* Mo segregated at the Σ7 (321)[-111] symmetric tilt grain boundary in fcc Rh, one solute atom per 0.81 nm²: DFT-r2SCAN (remark: this method missed its lab check) min E_seg vs. substitutional solute in bulk Rh (E_seg < 0: segregation favored) -0.02 eV